Computed values

ZrScRh10 in C2/m, -1.5% uniaxial strain along [100]
functional: PET-OMAD-S (machine-learned potential)
min. optical phonon freq. at Γ (imag. as negative): 93.48 cm^-1

trigonal InSbSSe2 in P3m1
functional: DFT (LDA)
min. optical phonon freq. at Γ (imag. as negative): 43.91 cm^-1

hexagonal ordered VSe1.5Te0.5 in P-6m2, with the lattice vectors of Mo2Se3Te
functional: HSE06+D3(BJ)
min. optical phonon freq. at Γ (imag. as negative): -250.7 cm^-1

trigonal HfTi2Cu3 in P-3m1
functional: DFT-PBEsol
min. optical phonon freq. at Γ (imag. as negative): 48.37 cm^-1

Cu2CdCl4 in P-42m
functional: r2SCAN+D3(BJ)
min. optical phonon freq. at Γ (imag. as negative): 34.51 cm^-1

BaAuSi2P3 in P21/m
functional: MACE-MPA-0 (machine-learned potential)
min. optical phonon freq. at Γ (imag. as negative): 30.26 cm^-1

trigonal ordered ZnSe0.5Te0.5 in P3m1
functional: DFT-PBEsol
min. optical phonon freq. at Γ (imag. as negative): 43.07 cm^-1

MgHfIrAl in F-43m
functional: SevenNet-0 (machine-learned potential)
min. optical phonon freq. at Γ (imag. as negative): 62.56 cm^-1

hexagonal Ca2Zn2SiAs in P-6m2
functional: PET-OMAD-S (machine-learned potential)
min. optical phonon freq. at Γ (imag. as negative): -40.51 cm^-1

rhombohedral CdAlSbSe in R3m
functional: DFT-PBEsol
min. optical phonon freq. at Γ (imag. as negative): 41.31 cm^-1

monoclinic ZnCdSn2P2As2 in C2
functional: DFT-r2SCAN
min. optical phonon freq. at Γ (imag. as negative): 61.97 cm^-1

CuAl2-type Ta2Ni in I4/mcm, +1% biaxial strain in the (100) plane
functional: EAM (force field)
min. optical phonon freq. at Γ (imag. as negative): 72.34 cm^-1

monoclinic Sr3Ca3Pt3Ag2Au in C2, (100) biaxial strain, ε = -1.2%
functional: DFT-PBEsol
min. optical phonon freq. at Γ (imag. as negative): 48.04 cm^-1

trigonal MoRuIrO6 in P3m1
functional: DFT-r2SCAN
min. optical phonon freq. at Γ (imag. as negative): 151.0 cm^-1

trigonal W3MoS4Te4 in P3m1, (0001) biaxial strain, ε = -2%
functional: rVV10
min. optical phonon freq. at Γ (imag. as negative): 14.68 cm^-1

monoclinic GaAl3As2PSb in Pm, (001) biaxial strain, ε = -0.5%
functional: DFT-PBEsol
min. optical phonon freq. at Γ (imag. as negative): 48.67 cm^-1